α-Al2O3 (R-3c), interstitial W, net spin 1 μB at charge +1 and 0 μB at charge 0
functional: DD-r²SCAN + one-dimensional multiphonon theory with HSE06 coupling
remark: other routes probably dominate; depends on where the coupling is taken; such values missed their lab check badly, and real capture can be far faster
σn(T = 300 K) for direct multiphonon capture of an electron at a defect of charge +1: 4e-19 cm²

hexagonal lanthana, Co_La defect, total magnetic moment 2 μB for q = -2 and 1 μB for q = -3
functional: r²SCAN + one-dimensional multiphonon theory with HSE06 coupling
remark: it has rearranged away from the named sites; a real capture probably passes through an excited state; other routes probably dominate; such values missed their lab check badly, and real capture can be far faster
σn(T = 300 K) for direct multiphonon capture of an electron at a defect of charge -2: 2.5e-22 cm²

silicon-I, Ru_i defect, total magnetic moment 1 μB for q = +1 and 2 μB for q = 0
functional: DD-r²SCAN + one-dimensional multiphonon theory with HSE06 coupling
remark: from an extrapolated curve; other routes probably dominate; such values missed their lab check badly, and real capture can be far faster
hole capture cross-section σp at room temperature via direct multiphonon emission, defect charge q = 0 before capture: 8.8e-18 cm²

ordered Hf0.5Zr0.5O2 (Pc, no. 7), Ti_Hf defect, total magnetic moment 0 μB for q = 0 and 1 μB for q = -1
functional: HSE06 + one-dimensional multiphonon theory
remark: such values missed their lab check badly, and real capture can be far faster
σn(T = 300 K) for direct multiphonon capture of an electron at a defect of charge 0: 1.6e-16 cm²
σn(T = 150 K) for direct multiphonon capture of an electron at a defect of charge 0: 1.3e-16 cm²
σn(T = 450 K) for direct multiphonon capture of an electron at a defect of charge 0: 2.4e-16 cm²
direct multiphonon electron capture coefficient at room temperature for the defect in charge state 0: 1.4e-09 cm³/s
activation energy of the electron capture cross-section near 300 K, charge state 0: 0.02 eV

IGZO (InGaZnO4) (P2/m, no. 10), N_O–Mg_Zn complex, cation-ordered model, O sublattice site surrounded by 2 Ga + 2 Zn at 1.99 Å on average, spin moment 1 μB at charge +2 and 0 μB at charge +1, higher-energy local minimum at charge +1
functional: DD-r²SCAN + one-dimensional multiphonon theory with HSE06 coupling
remark: one charge is never the lowest (negative U); the pair isn't bound at some charges; other routes probably dominate; such values missed their lab check badly, and real capture can be far faster
σn(T = 300 K) for direct multiphonon capture of an electron at a defect of charge +2: 2.7e-16 cm²

4H-silicon carbide, O_i–V_Si complex, Si k-site, spin moment 1 μB at q = -1, 0 μB at q = -2, not the ground-state structure at q = -1 but a metastable one
functional: HSE06 + one-dimensional multiphonon theory
remark: the same atoms are lower as another defect; such values missed their lab check badly, and real capture can be far faster
σn(T = 300 K) for direct multiphonon capture of an electron at a defect of charge -1: 4.2e-17 cm²
σn(T = 150 K) for direct multiphonon capture of an electron at a defect of charge -1: 1.2e-17 cm²
σn(T = 450 K) for direct multiphonon capture of an electron at a defect of charge -1: 7.3e-17 cm²
direct multiphonon electron capture coefficient at room temperature for the defect in charge state -1: 8.2e-10 cm³/s
activation energy of the electron capture cross-section near 300 K, charge state -1: 0.04 eV

cubic boron nitride, B_N defect, total magnetic moment 1 μB for q = -1 and 0 μB for q = -2
functional: r²SCAN + one-dimensional multiphonon theory with HSE06 coupling
remark: the carrier changes its orbital on the way; such values missed their lab check badly, and real capture can be far faster
σn(T = 300 K) for direct multiphonon capture of an electron at a defect of charge -1: 6e-21 cm²

sphalerite zinc selenide, Ge_Zn defect, total magnetic moment 1 μB for q = +1 and 0 μB for q = 0
functional: HSE06 + one-dimensional multiphonon theory
remark: from an extrapolated curve; other routes probably dominate; such values missed their lab check badly, and real capture can be far faster
σn(T = 300 K) for direct multiphonon capture of an electron at a defect of charge +1: 2.1e-16 cm²
σn(T = 150 K) for direct multiphonon capture of an electron at a defect of charge +1: 6.6e-18 cm²
σn(T = 450 K) for direct multiphonon capture of an electron at a defect of charge +1: 1.2e-15 cm²
direct multiphonon electron capture coefficient at room temperature for the defect in charge state +1: 6.7e-09 cm³/s
activation energy of the electron capture cross-section near 300 K, charge state +1: 0.13 eV

CuAu-I ordered InGaAs2 (P-4m2), As on Ga's site, net spin 1 μB at charge +1 and 0 μB at charge 0
functional: DD-r²SCAN + one-dimensional multiphonon theory with HSE06 coupling
remark: other routes probably dominate; such values missed their lab check badly, and real capture can be far faster
hole capture cross-section σp at room temperature via direct multiphonon emission, defect charge q = 0 before capture: 1.8e-21 cm²

beta-Si3N4 (P63/m), Mg on Si's site next to interstitial H, net spin 1 μB at charge -2 and 0 μB at charge -3
functional: DD-r²SCAN + one-dimensional multiphonon theory with HSE06 coupling
remark: one charge is never the lowest (negative U); it has rearranged away from the named sites; the pair isn't bound at some charges; one vibration describes it poorly; the repulsion is overstated; depends on where the coupling is taken; such values missed their lab check badly, and real capture can be far faster
σn(T = 300 K) for direct multiphonon capture of an electron at a defect of charge -2: 3.1e-22 cm²

monoclinic hafnia, V_O–Si_Hf complex, O sublattice position coordinated by 3 Hf atoms, mean separation 2.08 Å, total spin magnetization 0 μB (charge state +2), 1 μB (charge state +1)
functional: HSE06 + one-dimensional multiphonon theory
remark: one charge is never the lowest (negative U); from an extrapolated curve; other routes probably dominate; such values missed their lab check badly, and real capture can be far faster
σn(T = 300 K) for direct multiphonon capture of an electron at a defect of charge +2: 3.3e-15 cm²
σn(T = 150 K) for direct multiphonon capture of an electron at a defect of charge +2: 6.7e-15 cm²
σn(T = 450 K) for direct multiphonon capture of an electron at a defect of charge +2: 2.1e-15 cm²
direct multiphonon electron capture coefficient at room temperature for the defect in charge state +2: 3.1e-08 cm³/s
activation energy of the electron capture cross-section near 300 K, charge state +2: -0.03 eV

alpha-quartz silica, Sn_Si–P_Si complex, total magnetic moment 0 μB for q = +1 and 1 μB for q = 0
functional: r²SCAN + one-dimensional multiphonon theory with HSE06 coupling
remark: one vibration describes it poorly; such values missed their lab check badly, and real capture can be far faster
hole capture cross-section σp at room temperature via direct multiphonon emission, defect charge q = 0 before capture: 6.8e-21 cm²

2H-molybdenum disulphide (P63/mmc, no. 194), H_i defect, total magnetic moment 0 μB for q = +1 and 1 μB for q = 0
functional: DD-r²SCAN + one-dimensional multiphonon theory with HSE06 coupling
remark: one vibration describes it poorly; such values missed their lab check badly, and real capture can be far faster
hole capture cross-section σp at room temperature via direct multiphonon emission, defect charge q = 0 before capture: 5.2e-15 cm²

baddeleyite (zirconium dioxide), Pt_Zr defect, total magnetic moment 1 μB for q = +1 and 0 μB for q = 0
functional: DD-r²SCAN + one-dimensional multiphonon theory with HSE06 coupling
remark: the host also self-traps holes; from an extrapolated curve; near or past the s-wave limit, so it only shows fast capture; such values missed their lab check badly, and real capture can be far faster
hole capture cross-section σp at room temperature via direct multiphonon emission, defect charge q = 0 before capture: 1.2e-14 cm²

hafnon (hafnium silicate), vanadium-for-hafnium substitution, total magnetic moment 2 μB for q = -1 and 3 μB for q = -2
functional: HISS + one-dimensional multiphonon theory with HSE06 coupling
remark: from an extrapolated curve; the repulsion is overstated; such values missed their lab check badly, and real capture can be far faster
σn(T = 300 K) for direct multiphonon capture of an electron at a defect of charge -1: 1.1e-22 cm²

diamond (carbon), V_C–N_C complex, total magnetic moment 0 μB for q = +1 and 1 μB for q = 0
functional: r²SCAN + one-dimensional multiphonon theory with HSE06 coupling
remark: may be a broken-symmetry spin state; other routes probably dominate; such values missed their lab check badly, and real capture can be far faster
hole capture cross-section σp at room temperature via direct multiphonon emission, defect charge q = 0 before capture: 1.7e-17 cm²